DFT results

| crystal | space group | case | method | remark | result |
|---|---|---|---|---|---|
| BaSrAl4 | Imm2, #44 | - | TM | - | DOS near EF (about ±0.2 eV) 0.173 states/eV per atom |
| MgScCuSn | F-43m, #216 | cell parameters taken from MgScPdSn | AM05 | doubtful | DOS near EF (about ±0.2 eV) 0.380 states/eV per atom; mean Fermi velocity ⟨vF⟩ 4.474 10⁵ m/s |
| MoSi2-type Au2Al | I4/mmm | +3% biaxial strain in the (110) plane, other dimensions held | PBEsol | - | DOS near EF (about ±0.2 eV) 0.240 states/eV per atom; mean Fermi velocity ⟨vF⟩ 11.60 10⁵ m/s; total energy per atom referenced to zero strain 28.13 meV/atom; average in-plane stress (σxx + σyy)/2 (tensile > 0) 8.355 GPa |
| W2NiAl3 | R-3m | -3% uniaxial strain along [0001] | PBEsol | - | DOS near EF (about ±0.2 eV) 0.394 states/eV per atom; total energy per atom referenced to zero strain 16.91 meV/atom; axial stress under uniaxial loading (tensile positive) -13.57 GPa |
| ZnSi | P21/m, #11 | - | PBEsol | - | DOS near EF (about ±0.2 eV) 0.210 states/eV per atom; direction-averaged Drude plasma frequency 4.860 eV; directionally averaged resistivity–mean free path product 19.64 10⁻¹⁶ Ω m² |
| KPt2As2 | I4/mmm, #139 | cell parameters taken from KCo2As2 | r2SCAN | - | DOS near EF (about ±0.2 eV) 0.318 states/eV per atom; direction-averaged Drude plasma frequency 3.688 eV; Drude plasma frequency for light polarized in the basal plane 3.439 eV; c-axis Drude plasma frequency 4.141 eV; directionally averaged resistivity–mean free path product 22.21 10⁻¹⁶ Ω m²; basal-plane ρλ 25.11 10⁻¹⁶ Ω m² |
| Mo4SiCN2 | Pmm2, #25 | - | rev-vdW-DF2 | - | DOS near EF (about ±0.2 eV) 0.408 states/eV per atom |
| rhombohedral Sb | R-3m | +1% biaxial strain in the (11-20) plane, other dimensions held | r2SCAN+D3(BJ)-ATM | doubtful: the k-mesh, or the interpolation on it, may be too coarse | DOS near EF (about ±0.2 eV) 0.051 states/eV per atom |